DFT results

Crystal, System, Functional, Remark, Result
the reaction MoNBr* → MoBr* + N* on Mo/N-terminated β-Mo2N(001), -, harmonic transition-state theory on rev-vdW-DF2, this method missed its lab check on barriers; the surface itself rearranges, "log10(k1/s⁻¹), forward step, T = 200 °C 4.6; log10(k1/s⁻¹), forward step, T = 300 °C 6.0; log10(k1/s⁻¹), forward step, T = 400 °C 7.1; log10 kb (s⁻¹ per site, unit coverages) at 300 °C 9.4"
the reaction Mo(C6H6)* + O* → Mo* + cyclo[CH(O)CHCHCHCHCH]* on Mo(110), -, harmonic transition-state theory on rev-vdW-DF2, "this method missed its lab check on barriers; only an estimate, as no saddle converged", "log10 of the forward rate constant in site⁻¹ s⁻¹ at 200 °C and unit coverages -8.4; log10 of the forward rate constant in site⁻¹ s⁻¹ at 300 °C and unit coverages -4.7; log10 of the forward rate constant in site⁻¹ s⁻¹ at 400 °C and unit coverages -2.1; log10 kb (s⁻¹ per site, unit coverages) at 300 °C 12.4"
the reaction SiCl3I* → SiCl3* + I* on Ni/Si-terminated NiSi(111), -, harmonic transition-state theory on r2SCAN+rVV10//rev-vdW-DF2, the same calculation in rev-vdW-DF2 missed its lab check on barriers, "log10(k1/s⁻¹), forward step, T = 200 °C 7.6; log10(k1/s⁻¹), forward step, T = 300 °C 8.5; log10(k1/s⁻¹), forward step, T = 400 °C 9.1; log10 kb (s⁻¹ per site, unit coverages) at 300 °C -7.2; base-10 logarithm of the reactive sticking coefficient at 300 °C -3.2"
SiH₂ transfer from adsorbed cyclo[C(CH₂CH₃)(SiH₂)CHCHCHCH] to the Ru/Si-terminated (110) surface of CsCl-type RuSi to leave adsorbed EtCp, -, harmonic transition-state theory on rev-vdW-DF2, this method missed its lab check on barriers, "log10(k1/s⁻¹), forward step, T = 200 °C 4.1; log10(k1/s⁻¹), forward step, T = 300 °C 6.0; log10(k1/s⁻¹), forward step, T = 400 °C 7.3; log10 kb (s⁻¹ per site, unit coverages) at 300 °C 7.7"
the reaction Sc(acac)2* + H* → Sc(acac)* + Hacac* on Al/Sc-terminated Al3Sc(111), "Hacac: acetylacetone (enol), acac: acetylacetonate", harmonic transition-state theory on RPBE//rev-vdW-DF2, "the saddle is only one stage's, and another may be higher; the barrier may be too low, as DFT didn't follow the whole path; DFT didn't follow the whole path; the saddle is mainly another motion than the bond's breaking", "log10 of the forward rate constant in site⁻¹ s⁻¹ at 200 °C and unit coverages -5.2; log10 of the forward rate constant in site⁻¹ s⁻¹ at 300 °C and unit coverages -1.8; log10 of the forward rate constant in site⁻¹ s⁻¹ at 400 °C and unit coverages 0.6; log10 kb (s⁻¹ per site, unit coverages) at 300 °C 6.2"
the reaction CH2C(O)O* → CHC(O)O* + H* on Ir(111), -, harmonic transition-state theory on optB88-vdW//rev-vdW-DF2, the same calculation in rev-vdW-DF2 missed its lab check on barriers, "log10(k1/s⁻¹), forward step, T = 200 °C 7.3; log10(k1/s⁻¹), forward step, T = 300 °C 8.4; log10(k1/s⁻¹), forward step, T = 400 °C 9.2; log10 kb (s⁻¹ per site, unit coverages) at 300 °C 8.0"
surface reaction CH₃CH* + O* ⟶ CH₂CH* + OH* on the Co(0001) slab, -, harmonic transition-state theory on r2SCAN+rVV10//rev-vdW-DF2, the same calculation in rev-vdW-DF2 missed its lab check on barriers, "log10 of the forward rate constant in site⁻¹ s⁻¹ at 200 °C and unit coverages 2.1; log10 of the forward rate constant in site⁻¹ s⁻¹ at 300 °C and unit coverages 3.9; log10 of the forward rate constant in site⁻¹ s⁻¹ at 400 °C and unit coverages 5.2; log10 kb (s⁻¹ per site, unit coverages) at 300 °C 2.9"
reaction of adsorbed NH with adsorbed O to form adsorbed OH and adsorbed N on tungsten (110), -, harmonic transition-state theory on r2SCAN+rVV10//rev-vdW-DF2, the same calculation in rev-vdW-DF2 missed its lab check on barriers, "log10 of the forward rate constant in site⁻¹ s⁻¹ at 200 °C and unit coverages -4.4; log10 of the forward rate constant in site⁻¹ s⁻¹ at 300 °C and unit coverages -1.3; log10 of the forward rate constant in site⁻¹ s⁻¹ at 400 °C and unit coverages 0.8; log10 kb (s⁻¹ per site, unit coverages) at 300 °C 7.7"